GaAl4N4As (I-4m2, no. 119) (+1.5% axial strain in the [001] direction) was studied in r2SCAN+rVV10, where its cell volume per atom equals 12.5 A^3/atom.
Within r2SCAN+D3(BJ), C2N2O6S2 (C2/c, no. 15) (pressurized to 1.5 GPa) (remark: doubtful) is found to have a direction-averaged hole mass mh (harmonic mean) of 7.201 m₀.
Sc3CAs (Cmcm, no. 63) was studied in r2SCAN+SOC, where its computed VBM–CBM gap equals 0.00 eV.
CrGa2S4 (chromium gallium sulfide) (P-3m1, no. 164) was studied in rVV10, where its unit-cell edge length a equals 3.721 angstrom, its lattice constant c equals 12.15 angstrom, its theoretical density equals 3.644 g/cc and its nearest-neighbor distance averaged over all atoms equals 2.349 angstrom. Experimentally, CrGa2S4 (spinel, Fd-3m) has a density of 4.31 g/cm³ (X-ray density).
Within DFT (LDA), C16H10HgN4S4 (C2, no. 5) is found to have an electron effective mass m* of 0.76 m₀.
Within hybrid DFT (HSE06), MgAl2O4 spinel (Fd-3m) is found to have a computed direct band gap of 7.218 eV and a median of the optical transition energies of 15.10 eV.
Within DFT (r2SCAN), the Au-Ag-Bi compound Au2Ag6Bi (Immm, no. 71) (pressurized to 1.5 GPa) (remark: doubtful: the k-mesh, or the interpolation on it, may be too coarse) is found to have a unit-cell edge length a of 3.077 angstrom, a b of 8.861 angstrom, a lattice constant c of 12.23 angstrom and a longest center-to-vertex distance in the Bi coordination polyhedron of 3.077 angstrom.
Zr4RuSi4 (zirconium ruthenium silicide) (C2/m, no. 12) was studied in DFT (PBEsol), where its mean density of states in a window of roughly ±0.2 eV centred on EF equals 0.480 states/eV per atom.
InScSi2O7 (Imma, no. 74) was studied in LAK, where its electron effective mass m* equals 0.54 m₀.
ScCoBC (Pmc21) was studied in hybrid DFT (HSE06) (remark: doubtful: it includes the strain energy of another functional's geometry), where its formation enthalpy equals -0.23 eV per atom.
Ge7Si5 (Pm) was studied in PET-MAD-S 1.6 (machine-learned potential), where its compression modulus equals 74 GPa.
TaMnSe5 (P21/m) (spins alternating (010) planes) was studied in vdW-DF-cx, where its magnetic moment equals 0.00 μB per atom.